First-principles data

r2SCAN + Landauer transport run on Mn at the (221)[1-10] Σ9 STGB of fcc Rh, substituting for Rh, 4.62 solute atoms per nm² (remark: this method missed its lab check on pure metals' clean boundaries; what a magnetic solute adds depends strongly on the functional; may not be converged) finished: impurity-induced excess boundary resistance (resistance × area) = 0.177 fΩ m², areal resistance = 0.581 fΩ m², average probability of electron reflection = 56.7 %, Landauer conductance per unit area = 0.9760 ×10¹⁵ S/m²
LAK + Landauer transport run on substitutional Sn on the Cu sublattice at the (211) twin boundary of θ-CuAl2, 2.71 solute atoms per nm² (remark: the same calculation in r2SCAN missed its lab check on pure metals' clean boundaries; may include another fault beside the boundary; a lower, rearranged form isn't counted; may not be converged) finished: impurity-induced excess boundary resistance (resistance × area) = 0.157 fΩ m², areal resistance = 1.10 fΩ m², average probability of electron reflection = 50.7 %, Landauer conductance per unit area = 0.4592 ×10¹⁵ S/m²
PBEsol + Landauer transport run on Mg at the Σ7 (321)[-111] symmetric tilt grain boundary in fcc Ir, substituting for Ir, 3.62 solute atoms per nm² (remark: the same calculation in r2SCAN missed its lab check on pure metals' clean boundaries; the solute changed the boundary's structure; may not be converged) finished: impurity-induced excess boundary resistance (resistance × area) = 0.14 fΩ m², areal resistance = 0.863 fΩ m², average probability of electron reflection = 63.5 %, Landauer conductance per unit area = 0.7358 ×10¹⁵ S/m²
r2SCAN + Landauer transport run on Mg in the core of the Σ13 (510)[001] STGB in FCC Cu, substituting for Cu, 1.02 solute atoms per nm² (remark: this method missed its lab check on pure metals' clean boundaries; may not be converged) finished: impurity-induced excess boundary resistance (resistance × area) = 0.005 fΩ m², areal resistance = 0.117 fΩ m², average probability of electron reflection = 11.7 %, Landauer conductance per unit area = 0.9971 ×10¹⁵ S/m²
PBEsol + Landauer transport run on RuAl (CsCl prototype) with Ru replaced by Ti at the Σ5 [001](210) STGB, 2.51 solute atoms per nm² (remark: the same calculation in r2SCAN missed its lab check on pure metals' clean boundaries; the solute changed the boundary's structure; may not be converged) finished: impurity-induced excess boundary resistance (resistance × area) = 0.85 fΩ m², areal resistance = 2.55 fΩ m², average probability of electron reflection = 77.4 %, Landauer conductance per unit area = 0.3031 ×10¹⁵ S/m²
r2SCAN + Landauer transport run on Ta at the Σ9 (114)[1-10] symmetric tilt grain boundary in bcc W, substituting for W, 1.17 solute atoms per nm² (remark: this method missed its lab check on pure metals' clean boundaries; may not be converged) finished: impurity-induced excess boundary resistance (resistance × area) = 0 fΩ m², areal resistance = 1.32 fΩ m², average probability of electron reflection = 53.4 %, Landauer conductance per unit area = 0.4048 ×10¹⁵ S/m²
LAK + Landauer transport run on Σ9 (221)[1-10] symmetric tilt grain boundary in fluorite CoSi2 with Ti at the Co site, 0.79 solute atoms per nm² (remark: the same calculation in r2SCAN missed its lab check on pure metals' clean boundaries; may not be converged) finished: impurity-induced excess boundary resistance (resistance × area) = 0.38 fΩ m², areal resistance = 2.43 fΩ m², average probability of electron reflection = 66.2 %, Landauer conductance per unit area = 0.2722 ×10¹⁵ S/m²
r2SCAN + Landauer transport run on Mo substituting for Si at the (113) twin boundary in C54 TiSi2, 1.4 solute atoms per nm², with a the shortest axis and c the longest (remark: this method missed its lab check on pure metals' clean boundaries; may not be converged) finished: impurity-induced excess boundary resistance (resistance × area) = 0.080 fΩ m², areal resistance = 1.75 fΩ m², average probability of electron reflection = 51.2 %, Landauer conductance per unit area = 0.2930 ×10¹⁵ S/m²